Computed values

[PBE+D2] ordered In0.5Ga0.5AlO3 (P-3m1, no. 164): calculated Eg (direct) = 2.877 eV
[DFT (LDA)] Ti3Hf2CN4 (C2/m, no. 12), under biaxial strain of +1% in the (100) plane: density of states within about 0.2 eV of the Fermi energy = 0.360 states/eV per atom, total energy per atom referenced to zero strain = 4.030 meV/atom, mean in-plane stress (negative in compression) = 6.484 GPa